DFT-PBE predicts that In2Sn2O7 in Fd-3m (remark: doubtful: the gap is so narrow that the bands may be inverted) has an electron effective mass of 0.13 m_e.
PET-OMat-S (machine-learned potential) predicts that Pr2CdTiO6 in Fm-3m has a lowest optical phonon at the zone centre (negative if imaginary) of -295.5 cm⁻¹.
DFT-PBE predicts that ScTaO4 in I41/a has a lowest optical phonon at the zone centre (negative if imaginary) of 66.90 cm⁻¹, a mean electronic relative permittivity of 5.344, a long-wavelength refractive index (mean over directions) of 2.312 and a birefringence (extraordinary less ordinary index) of -0.120.
DFT-r2SCAN predicts that Cd5Hg2SeTe6 in Imm2 (under biaxial strain of +1% in the (001) plane) has a volume of 34.5 Å³/atom.
DFT-r2SCAN gives Ru4Ni4Ge3Si5 in Pm a density of states within about 0.4 eV of the Fermi level of 0.295 states/eV per atom.
DFT-PBEsol gives In5GaP6 in P-4m2 (+2% strain along the [001] axis, no transverse cell relaxation) an energy relative to the unstrained cell of 2.636 meV/atom and a uniaxial stress, positive in tension of 1.941 GPa.
r²SCAN+D3(BJ) gives Pt4S3Se5 in P3m1 (under biaxial strain of +2.4% in the (0001) plane) a lattice constant a of 3.745 Å, a lattice constant c of 19.78 Å, a density of 8.789 g/cm³, a mean distance to the nearest neighbour of 2.484 Å, a shortest distance from Se to its first shell of neighbours of 2.504 Å and a longest distance from Se to its first shell of neighbours of 2.517 Å.
DFT-r2SCAN gives barium monoferrite (BaFe2S4) in I4/m (under biaxial strain of +0.8% in the (001) plane) a strain normal to the (001) plane of -0.172 %.